Calculated properties

Calculations on a Cl atom (bonded to 3 Co of the surface) of reacted MoO2Cl2 (split into ClMoO2 (on Co) and Cl (on Co)) on bare Co(0001) slab (coverage 1.19 per nm²) with r2SCAN+rVV10 (remark: other products may be lower) yield a shortest adsorbate–surface Cl–Co distance of 2.30 Å, a longest Cl–Co(surf) bond length of 2.37 Å and a Δz above the uppermost heavy atom of the adsorbate-free surface of 1.9 Å.